* hexagonal gallium mononitride, point defect Ca_{Ga}, most stable geometry for each charge state: HSEsol (remark: not checked against measurements) relaxation volume of the defect with charge +1, electron chemical potential at the VBM 11.6 Å3, relaxation volume (charge state +1, electron reservoir at the CBM) 17.4 Å3, strain derivative of the defect formation energy, dE_f/dε, for biaxial tension in the (001) plane, q = +1, E_F at the VBM -280 meV/%, strain sensitivity of the defect formation energy under [100] uniaxial tensile stress, signed minimum over orientations (q = +1, Fermi level at VBM) -94 meV/%, upper limit over orientations of the formation energy vs. tensile strain slope, uniaxial stress along [100], charge +1, Fermi energy at the valence band edge -93 meV/%
* InGaZnO4 (space group P2/m), interstitial F, with its cations ordered, in its lowest form at each charge: HSE06 (remark: the same atoms are lower as another defect; not checked against measurements) relaxation volume of the defect with charge +1, electron chemical potential at the VBM 13.2 Å3, relaxation volume (charge state +1, electron reservoir at the CBM) 16.9 Å3
* α-quartz germanium(IV) oxide, point defect N_{O}, most stable geometry for each charge state: r2SCAN (remark: not checked against measurements) relaxation volume in charge state 0 1.7 Å3
* 4H-SiC (space group P63mc), C on Si's site next to interstitial H, in its lowest form at each charge: r2SCAN (remark: not checked against measurements) relaxation volume of the defect with charge +1, electron chemical potential at the VBM -3.4 Å3, relaxation volume (charge state +1, electron reservoir at the CBM) -3.1 Å3, strain derivative of the defect formation energy, dE_f/dε, for biaxial tension in the (001) plane, q = +1, E_F at the VBM -9 meV/%, strain sensitivity of the defect formation energy under [100] uniaxial tensile stress, signed minimum over orientations (q = +1, Fermi level at VBM) -54 meV/%, upper limit over orientations of the formation energy vs. tensile strain slope, uniaxial stress along [100], charge +1, Fermi energy at the valence band edge 97 meV/%
* Ge (space group Fd-3m), Sn on Ge's site at the intrinsic stacking fault on (111), charge 0: r2SCAN (VASP) V_rel (far from the fault) 10.8 Å3
* monoclinic hafnium(IV) oxide (space group No. 14), point defect F_{i}, at the global minimum of its migration energy profile: r2SCAN (remark: not checked against measurements) relaxation volume of the defect with charge -1, electron chemical potential at the VBM 4.2 Å3, relaxation volume (charge state -1, electron reservoir at the CBM) 3.3 Å3
* dihafnium silicide (space group No. 140), point defect V_{Si}: r2SCAN relaxation volume in a 192-site supercell -3.6 Å3, d_min(vacancy–Si) 2.62 angstrom
* B20 cobalt monosilicide, point defect P_{Si}: r2SCAN (remark: a doubtful electronic state; not checked against measurements) relaxation volume ΔV_rel -0.6 Å3, strain derivative of the formation energy under tensile biaxial strain in the (001) plane 12 meV/%, strain derivative of the defect formation energy under uniaxial tension along [100] 4 meV/%
* hafnium zirconate (space group No. 7), point defect S_{i}, alloy with ordered site occupancies, in the most stable geometry found along its diffusion pathway: r2SCAN (remark: a rival form or path lies close; not checked against measurements) relaxation volume of the defect with charge +2, electron chemical potential at the VBM 14.6 Å3, relaxation volume (charge state +2, electron reservoir at the CBM) 18.8 Å3
* Os2Al3 intermetallic (space group No. 139), point defect V_{Al}, Wyckoff position 2a of Al: r2SCAN relaxation volume in a 245-site supercell -3.6 Å3, d_min(vacancy–Os) 2.65 angstrom
* CaF2-type cobalt disilicide, point defect Ni_{Co}: r2SCAN (remark: not checked against measurements) relaxation volume ΔV_rel 0.7 Å3, strain derivative of the formation energy under tensile biaxial strain in the (001) plane -7 meV/%, strain derivative of the defect formation energy under uniaxial tension along [100] -2 meV/%
* titanium disilicide (space group No. 63), point defect O_{i}, energetically preferred site, O with 2 Si and 2 Ti neighbors: r2SCAN (remark: rough, from a coarse k-mesh) relaxation volume ΔV_rel 10.2 Å3
* ruthenium monosilicide (space group No. 221), hydrogen trapped by the ruthenium vacancy, hydrogen with 1 Ru and 4 Si in its coordination shell: r2SCAN (remark: rough, from a coarse k-mesh) relaxation volume ΔV_rel -2.3 Å3
* Si (space group Fd-3m), Si vacancy at the 90° Shockley partial, Burgers vector 1/6⟨112⟩, line along ⟨110⟩, glide plane (111), core structure: glide set, with the single-period reconstruction, one defect per 15.4 Å of line: r2SCAN relaxation volume in the bulk, charge state 0 -21.2 Å3
* cubic gallium monophosphide, point defect W_{Ga}, most stable geometry for each charge state: HSE06 (remark: not checked against measurements) relaxation volume of the defect with charge -1, electron chemical potential at the VBM 1.1 Å3, relaxation volume (charge state -1, electron reservoir at the CBM) 4.4 Å3, strain derivative of the defect formation energy, dE_f/dε, for biaxial tension in the (001) plane, q = -1, E_F at the VBM -7 meV/%, slope of defect formation energy vs. tensile strain, uniaxial stress along [110], charge -1, Fermi level at the valence band edge -3 meV/%
* TiAlN2 (titanium aluminum nitride) (space group No. 141), interstitial H diffusion, H surrounded by 1 N and 1 Ti at the rate-determining saddle point for three-dimensional diffusion: r2SCAN (remark: rough, from a coarse k-mesh) relaxation volume ΔV_rel 3.0 Å3
* vanadium trialuminide (space group No. 139), point defect Vac_{Al}, TiAl3 prototype, Wyckoff site with 4 equivalent positions per conventional cell, site symmetry -4m2: r2SCAN relaxation volume in a 108-site supercell -3.4 Å3
* CuAl2 (space group I4/mcm), Ir on Cu's site: r2SCAN relaxation volume in a 192-site supercell 4.5 Å3, d_min(defect–Cu) 2.51 angstrom, Bader charge on the Ir point-defect atom -4.45 e
* CsCl-type ruthenium monoaluminide, point defect Mn_{Ru}: PBEsol (remark: not checked against measurements) relaxation volume ΔV_rel 0.3 Å3, local magnetic moment on the solute atom 2.8 μ_B, ΔM_tot (defective minus pristine cell) 2.6 μ_B, strain derivative of the formation energy under tensile biaxial strain in the (001) plane -4 meV/%, strain derivative of the defect formation energy under uniaxial tension along [100] -1 meV/%
* Al3Zr (space group I4/mmm), Si on Al's site, the 4c Al site, D023 structure: r2SCAN relaxation volume in a 200-site supercell -3.7 Å3, d_min(defect–Zr) 2.81 angstrom, Bader charge on the Si point-defect atom -1.55 e
* rhodium aluminide (space group No. 221), point defect Cu_{Rh}: r2SCAN relaxation volume in a 216-site supercell -0.1 Å3, d_min(defect–Al) 2.57 angstrom, Bader charge on the Cu point-defect atom -0.89 e
* wurtzite AlN (space group P63mc), Ge on N's site, in its lowest form at each charge: DD-r2SCAN (remark: not checked against measurements) relaxation volume of the defect with charge +1, electron chemical potential at the VBM 16.9 Å3, relaxation volume (charge state +1, electron reservoir at the CBM) 23.9 Å3, strain derivative of the defect formation energy, dE_f/dε, for biaxial tension in the (001) plane, q = +1, E_F at the VBM -307 meV/%, strain sensitivity of the defect formation energy under [100] uniaxial tensile stress, signed minimum over orientations (q = +1, Fermi level at VBM) -135 meV/%, upper limit over orientations of the formation energy vs. tensile strain slope, uniaxial stress along [100], charge +1, Fermi energy at the valence band edge -59 meV/%
* NiSi2 (space group Fm-3m), Hf on Ni's site: r2SCAN (remark: not checked against measurements) relaxation volume ΔV_rel 23.3 Å3, strain derivative of the formation energy under tensile biaxial strain in the (001) plane -144 meV/%, strain derivative of the defect formation energy under uniaxial tension along [100] -43 meV/%
* Al2Ca intermetallic (space group No. 227), point defect Cl_{Ca}: r2SCAN relaxation volume in a 192-site supercell 6.6 Å3, d_min(defect–Ca) 3.07 angstrom, Bader charge on the Cl point-defect atom -0.88 e